First-principles data

Si(100)-(2×1), with one NH2 and one H on each dimer, and every NH2 on the same side of the row, band of the N-H stretch of NH bonded to Hf and Si (one mode per cell) at the reacting site after the step N-H* + HfCl4 → N-HfCl3* + HCl, 1.2 nm² cell by r2SCAN+rVV10 (remark: the product may have lower forms) → ⟨d⟩ of the stretching bonds 1.021 Å, longitudinal interatomic force constant (Cartesian IFC) of the bond 39.5 eV/Å²
hydroxylated (101) face of α-cristobalite SiO$_2$ with 4.9 OH nm⁻² present as single silanols, band of the O-H stretch of weakly hydrogen-bonded OH bonded to Ga and Si (one mode per cell) at the reacting site after the step O-H* + GaMe3 → O-GaMe2* + CH4, A$_{cell}$ = 1.6 nm² by DFT (PBEsol) (remark: the product may have lower forms) → ⟨d⟩ of the stretching bonds 0.991 Å